Simulation summary

PET-OMat-S (machine-learned potential) gives LiAuP2 (C2/m) a formation energy of -0.37 eV per atom. PET-MAD-S 1.6 (machine-learned potential) gives Pd4Cu3InSn (Cm) a shear modulus (Hill average) of 32.14 GPa, a Young's modulus (Hill average) of 88.88 GPa, a highest zone-centre vibration of the computed cell of 196.2 cm⁻¹, an energy of mixing from Pd4Cu3Sn2 and Pd4Cu3In2 in the C2/m structure of -1.380 meV/atom, a Poisson's ratio (Hill average) of 0.383 and a longitudinal speed of sound in a polycrystal of 4.016 km/s.